Q: What does DFT (r2SCAN) give for Mg8Ga3Ge2 in Cmmm?
A: The interband imaginary permittivity ε″ at 3 eV is 25 and the interband imaginary permittivity ε″ at 5 eV is 3.8.

Q: What does DFT (r2SCAN) give for MgNbNiIr in F$\bar{4}$3m?
A: The interband imaginary permittivity ε″ at 0.5 eV is 57, the interband imaginary permittivity ε″ at 0.75 eV is 80, the interband imaginary permittivity ε″ at 1 eV is 58, the interband imaginary permittivity ε″ at 1.25 eV is 22, the interband imaginary permittivity ε″ at 1.5 eV is 22 and the interband imaginary permittivity ε″ at 2 eV is 24.

Q: What does DFT (r2SCAN) give for Sc$_{4}$AgIn$_{3}$ in P4/mmm?
A: The interband imaginary permittivity ε″ at 0.5 eV is 45, the interband imaginary permittivity ε″ at 0.75 eV is 35, the interband imaginary permittivity ε″ at 1 eV is 31, the interband imaginary permittivity ε″ at 1.25 eV is 27, the interband imaginary permittivity ε″ at 1.5 eV is 20 and the interband imaginary permittivity ε″ at 2 eV is 17.

Task: estimate the DFT (r2SCAN) result for Ca$_{5}$Pt$_{2}$Bi in I4/mcm.
Answer: interband imaginary permittivity ε″ at 0.5 eV 44, interband imaginary permittivity ε″ at 0.75 eV 36, interband imaginary permittivity ε″ at 1 eV 17, interband imaginary permittivity ε″ at 1.25 eV 11, interband imaginary permittivity ε″ at 1.5 eV 8.4 and interband imaginary permittivity ε″ at 2 eV 10